Calculated properties

[TM] InAgTi6 in No. 200, at 1.5 GPa (remark: doubtful: the average over energy may be far from the value at the Fermi level itself, and can even change the other way): near-Fermi-level density of states (DOS, window half-width ≈ 0.2 eV) = 1.067 states/eV per atom
[r²SCAN] AuPd4Sb in R-3m: near-Fermi-level density of states (DOS, window half-width ≈ 0.2 eV) = 0.370 states/eV per atom
[PBEsol] Li2PbSnO4 in P-6m2: near-Fermi-level density of states (DOS, window half-width ≈ 0.2 eV) = 0.150 states/eV per atom
[EAM (force field)] dhcp aluminum, +2.25% biaxial strain in the (0001) plane, other dimensions held: lowest q = 0 optical phonon frequency ν_opt (minus sign if imaginary) = 72.55 cm^-1
[HSE06] Ir3Ru3ZrHf2Sc3 in No. 44, -2.25% biaxial strain in the (010) plane, other dimensions held: near-Fermi-level density of states (DOS, window half-width ≈ 0.4 eV) = 0.165 states/eV per atom
[HSE06] In3TiSn2N2 in P3m1: near-Fermi-level density of states (DOS, window half-width ≈ 0.2 eV) = 0.357 states/eV per atom
[PBEsol] GaAlCuCo2Ti in No. 25, Pmm2 order with 50% unlike pairs: volume = 12.2 Å³/atom
[rMGGAC] Zr2Hf2S5Se3 in No. 6: calculated band gap = 1.07 eV
[PBEsol] Ga2NbHf2 in No. 127 (remark: without LO-TO splitting): highest Γ-point phonon frequency = 273 cm^-1
[r²SCAN] Co4HfGe6 in No. 121, +0.5% uniaxial strain along [110]: near-Fermi-level density of states (DOS, window half-width ≈ 0.4 eV) = 0.482 states/eV per atom, energy difference ΔE with respect to the unstrained lattice = 0.079 meV per atom, axial stress under uniaxial loading (tensile positive) = 0.453 GPa
[PBEsol+DMFT] NiCu4Si2S7 in No. 5: calculated band gap = 0.00 eV
[r2SCAN+rVV10] BaAs2F8 in C2/m: calculated band gap = 5.01 eV